Simulation summary

Q: What does LDA give for the (010) surface of BaSnS2 (P21/c) (17.8 Å film)?
A: The surface energy is 0.29 J m-2.